Calculated properties

crystal; space group; functional; result
In2Sr3GeSi; Imm2; DFT-r2SCAN; "plasma frequency 2.41 eV; rms Fermi velocity 5.14 ×10⁵ m/s; resistivity times mean free path 44.4 ×10⁻¹⁶ Ω m²; lowest plasma frequency 0.90 eV; highest plasma frequency 3.02 eV; resistivity times mean free path along best axis 25.3 ×10⁻¹⁶ Ω m²"
PaDy3Na3S8; R-3m; DFT-r2SCAN; "sizes of spin moments without 4f moments (with spin-orbit coupling, Pa) 0.87 μB; net spin moment without 4f moments (with spin-orbit coupling) 0.95 μB per formula unit"
NiCd6O8; Fm-3m; r2SCAN+U; "mean Bader charge (Cd) 1.27 e; mean Bader charge (Ni) 1.53 e; mean Bader charge (O) -1.14 e"
TaTi4Bi7O21; C2; DFT-HSE06; "computed least direct gap 4.05 eV; computed band gap with spin-orbit coupling 3.41 eV; computed least direct gap with spin-orbit coupling 3.59 eV"
AlTiY2N; P4/mmm; DFT-r2SCAN; "interband ε2 (3 eV) 14; interband ε2 (5 eV) 5.7"
InPdAgO4; Imma; DFT-r2SCAN; "elastic constant (C11) 181 GPa; elastic constant (C12) 101 GPa; elastic constant (C13) 103 GPa; elastic constant (C22) 221 GPa; elastic constant (C23) 135 GPa; elastic constant (C33) 161 GPa"
Ba2Au6SiBi; R-3m; DFT-r2SCAN; "unscreened plasma energy of free electrons 3.20 eV; least unscreened plasma energy over polarisations 2.58 eV; lowest plasmon 10.13 eV; plasmonic quality −ε1/ε2 at 633 nm 0.24; sunlight absorbed by an opaque piece 43 %; daylight through a 10 nm film 27 %"
FeZnP2O7; P-1; r2SCAN+U; bulk modulus 113 GPa